DFT results

We ran PBEsol on In4Ga2NSb5 [P3m1] and found that its density of states within about 0.4 eV of the Fermi level is 0.146 states/eV per atom. We ran SCAN on C14 TaCr2 and found that its density of states within about 0.4 eV of the Fermi level is 0.923 states/eV per atom.